{"formula": "SiO2(101) (α-cristobalite, OSiMe3: 2.4 nm⁻², OH: 2.4 nm⁻²)", "case": "O atom (in a molecule with no bond to the surface; bonded to H and C; donating an H bond to O) of intact adsorbed EtCOOH, at a coverage of 0.61/nm²", "xc": "r2SCAN on r2SCAN+rVV10 geometries", "remark": "one of several forms of this termination; at best metastable, as a reacted form is lower", "atoms-in-molecules (AIM) charge on O in the ground state [e]": -1.27, "Bader charge of O with the core hole (hole charge included) [e]": -0.79, "extra electrons in the adsorbate's Bader volumes with the core hole relative to the ground state (overestimate of charge transfer)": 0.11}
{"formula": "monoclinic HfO2", "sg": "P21/c", "case": "Lu on Hf's site next to Si on Hf's site, charge -1", "xc": "r2SCAN", "O Bader charge (one atom, 4.3 Å from the defect center) [e]": -1.30, "Hf Bader charge (one atom, 4.3 Å from the defect center) [e]": 2.66, "Hf Bader charge (one atom, 4.5 Å from the defect center) [e]": 2.65, "Hf Bader charge (one atom, 4.9 Å from the defect center) [e]": 2.66}